DFT results

Ag2MgF4 (Cmmm)
functional: r2SCAN shifted to the HSE06 gap
n(0): 1.66
high-frequency dielectric constant: 2.76
index of refraction at 589 nm: 1.69
Δn (long-wavelength limit): 0.042
birefringence value (Δn) at λ = 589 nm: 0.044
constringence: 38

In2(HPO3)3 (P63/m)
functional: r2SCAN meta-GGA
average Bader volume of In: 11.6 Å³
average Bader volume of H: 11.3 Å³
average Bader volume of P: 3.7 Å³
average Bader volume of O: 17.1 Å³

gamma-LiFeO2
functional: r2SCAN meta-GGA
mean combined spin moment of each Fe atom and the polarization it induces: 4.74 μ_B

Nb2Ni2Au (P4/mbm)
functional: r2SCAN meta-GGA
ε_2 at 0.5 eV excluding the intraband (Drude) term: 70
ε_2 at 0.75 eV excluding the intraband (Drude) term: 37
ε_2 at 1 eV excluding the intraband (Drude) term: 26
ε_2 at 1.25 eV excluding the intraband (Drude) term: 31
ε_2 at 1.5 eV excluding the intraband (Drude) term: 29
ε_2 at 2 eV excluding the intraband (Drude) term: 23